{"formula": "CrZrTiO6", "sg": "P42nm", "xc": "r2SCAN+U", "magnitude of the Zr quadrupole coupling constant [MHz]": 32.7, "highest NQR transition frequency for Zr [MHz]": 9.75, "electric field gradient (EFG) V_zz at titanium nuclei [×10²¹ V/m²]": 2.60, "Ti quadrupolar asymmetry parameter η_Q": 0.16, "magnitude of the Ti quadrupole coupling constant [MHz]": 15.5, "highest NQR transition frequency for Ti [MHz]": 3.32}
{"formula": "Ag3Br2Cl2", "sg": "P-1", "xc": "r2SCAN+rVV10", "spectral extent of optical hyperbolicity [eV]": 1.18, "average interband ε₂ between 800 and 2500 nm": 11}
{"formula": "Ti-Ir-Ga compound Ti2IrGa3", "sg": "P6_3/mmc", "xc": "DFT (r2SCAN)", "average QTAIM atomic volume of Ti [Å3]": 10.9, "average QTAIM atomic volume of Ir [Å3]": 22.5, "average QTAIM atomic volume of Ga [Å3]": 16.1}
{"formula": "CaCuAu4", "sg": "C2/m", "xc": "DFT (r2SCAN)", "interband contribution to ε_2 at 3 eV": 8.8, "interband contribution to ε_2 at 5 eV": 5.4}